Computed values

crystal, space group, experiment, method, result
CoNbF₆, "P-1, triclinic", -, r2SCAN+U, ρ 3.99 g/cm³; decomposition energy (negative if stable) 39 meV atom⁻¹
NdPtSb, F-43m, -, GGA-PBE, ρ 9.89 g/cm³; decomposition energy (negative if stable) -104 meV atom⁻¹
Li₂Cu₂IrO₆, "C2/m, monoclinic", -, r²SCAN, ρ 6.31 g/cm³; decomposition energy (negative if stable) 58 meV atom⁻¹; atomization energy per atom 4.32 eV/atom
OsBeB₃, "R3m, rhombohedral", -, GGA-PBE, ρ 8.99 g/cm³; decomposition energy (negative if stable) 263 meV atom⁻¹; atomization energy per atom 6.08 eV/atom; N(E_F) 0.54 per eV per atom
MgPtO₃, "Fddd, orthorhombic", -, r2SCAN+U, ρ 7.94 g/cm³
cubic potassium hexafluoroaluminate, -, -, r²SCAN, ρ 2.75 g/cm³; decomposition energy (negative if stable) 18 meV atom⁻¹; atomization energy per atom 4.56 eV/atom
LiSiBO₄, "I-4, tetragonal", -, r²SCAN, ρ 2.77 g/cm³; decomposition energy (negative if stable) -8 meV atom⁻¹; atomization energy per atom 6.17 eV/atom
CaNi₂O₄, "P2₁/m, monoclinic", -, r2SCAN+U, ρ 4.69 g/cm³
Ti₂Nb₂S₅, "R3m, rhombohedral", -, r2SCAN+D4, ρ 4.95 g/cm³; decomposition energy (negative if stable) 66 meV atom⁻¹; N(E_F) 0.35 per eV per atom
LiPrPtSn, "P6₃mc, hexagonal", -, r²SCAN, ρ 8.81 g/cm³; decomposition energy (negative if stable) 64 meV atom⁻¹; N(E_F) 0.49 per eV per atom
Ba(N3)2, I422, Ba(N3)2 (P21/m): density 3.22 g/cm³, r²SCAN, ρ 3.06 g/cm³; decomposition energy (negative if stable) 76 meV atom⁻¹; atomization energy per atom 4.61 eV/atom
Ca₇As₃, "P6₃mc, hexagonal", -, r²SCAN, ρ 2.82 g/cm³; atomization energy per atom 3.34 eV/atom
SrLaRuO4, I4mm, -, r²SCAN, ρ 6.71 g/cm³; decomposition energy (negative if stable) 83 meV atom⁻¹; atomization energy per atom 5.90 eV/atom; N(E_F) 0.24 per eV per atom
Ca₃Cu₂O₄Cl₂, "I4/mmm, tetragonal", -, r²SCAN, ρ 4.00 g/cm³; decomposition energy (negative if stable) -6 meV atom⁻¹; atomization energy per atom 4.77 eV/atom
AgBiCd₂Se₄, "P3m1, trigonal", -, r²SCAN, ρ 6.20 g/cm³; decomposition energy (negative if stable) 59 meV atom⁻¹; atomization energy per atom 2.66 eV/atom
ordered Cs₀.₇₅Li₀.₂₅Pb, "Cmcm, orthorhombic", -, r²SCAN, ρ 5.14 g/cm³; decomposition energy (negative if stable) 59 meV atom⁻¹; atomization energy per atom 2.21 eV/atom
NaAuSe₂, "C2/m, monoclinic", -, HSE, ρ 5.89 g/cm³; decomposition energy (negative if stable) 9 meV atom⁻¹
BaZn2Sb2, Pnma, -, r2SCAN+D3, ρ 6.22 g/cm³; decomposition energy (negative if stable) -58 meV atom⁻¹
huntite-type yttrium iron borate, "R32, rhombohedral", -, r²SCAN, ρ 4.10 g/cm³; decomposition energy (negative if stable) 25 meV atom⁻¹; atomization energy per atom 6.26 eV/atom
W₄CoNiB₄, "Pmmm, orthorhombic", -, r²SCAN, ρ 14.59 g/cm³; decomposition energy (negative if stable) 1 meV atom⁻¹; atomization energy per atom 7.04 eV/atom; N(E_F) 0.39 per eV per atom
ordered Sn₁.₈Si₃.₂O₆S₄, "P-1, triclinic", -, r2SCAN+rVV10, ρ 3.21 g/cm³; decomposition energy (negative if stable) 50 meV atom⁻¹; atomization energy per atom 5.40 eV/atom
magnesium zirconate, "R-3, rhombohedral", -, r²SCAN, ρ 4.68 g/cm³; decomposition energy (negative if stable) 70 meV atom⁻¹; atomization energy per atom 6.55 eV/atom
Cs₂NaScI₆, "Fm-3m, cubic", -, r2SCAN+rVV10, ρ 4.34 g/cm³; decomposition energy (negative if stable) 13 meV atom⁻¹; atomization energy per atom 3.17 eV/atom
MnAsO₄·H₂O, "C2/c, monoclinic", -, r²SCAN, ρ 3.67 g/cm³; decomposition energy (negative if stable) -29 meV atom⁻¹; atomization energy per atom 4.25 eV/atom